{"compound": "orthorhombic Cu₂O₃Zn", "space_group": "No. 59", "system": "(100) surface plane, 5.9 Å thin film", "method": "PBEsol+DMFT", "largest lasting magnetic moment of any d shell in the paramagnetic regime [μB]": 0.873, "maximum equal-time d-shell moment [μB]": 0.951}
{"compound": "hexagonal Fe₃SnTa₂", "space_group": "No. 194", "system": "In incorporated on the Sn sublattice (In(Sn)), 1 of 6 replaced", "method": "PBEsol+DMFT", "largest lasting magnetic moment of any d shell in the paramagnetic regime [μB]": 1.283, "maximum equal-time d-shell moment [μB]": 2.116}
{"compound": "monoclinic FePdSb₄", "space_group": "No. 14", "method": "PBEsol+DMFT", "largest lasting magnetic moment of any d shell in the paramagnetic regime [μB]": 0.448, "maximum equal-time d-shell moment [μB]": 1.717, "quasiparticle mass renormalization": 1.335}
{"compound": "chalcopyrite silver aluminum selenide", "system": "Pd incorporated on the Ag sublattice (Pd(Ag)), 1 of 10 replaced", "method": "PBEsol+DMFT", "largest lasting magnetic moment of any d shell in the paramagnetic regime [μB]": 0.726, "maximum equal-time d-shell moment [μB]": 0.911}
{"compound": "Mo2VSnS8", "space_group": "P3m1", "system": "Sb substituting for Mo (site 1 of 2), 1 in 6", "method": "PBEsol+DMFT", "largest lasting magnetic moment of any d shell in the paramagnetic regime [μB]": 0.610, "maximum equal-time d-shell moment [μB]": 1.851}
{"compound": "C15 TaV2", "space_group": "Fd-3m", "system": "Sc substituting for Ta, 25% Sc", "method": "PBEsol+DMFT", "largest lasting magnetic moment of any d shell in the paramagnetic regime [μB]": 0.331, "maximum equal-time d-shell moment [μB]": 1.905}
{"compound": "La3CuO6", "space_group": "Cmc21", "method": "PBEsol+DMFT", "largest lasting magnetic moment of any d shell in the paramagnetic regime [μB]": 1.138, "maximum equal-time d-shell moment [μB]": 1.268}
{"compound": "trigonal CoCuRu", "space_group": "No. 164", "system": "(10-10) surface plane, 4.5 Å thin film", "method": "PBEsol+DMFT", "largest lasting magnetic moment of any d shell in the paramagnetic regime [μB]": 0.907, "maximum equal-time d-shell moment [μB]": 1.685, "quasiparticle mass renormalization": 2.033}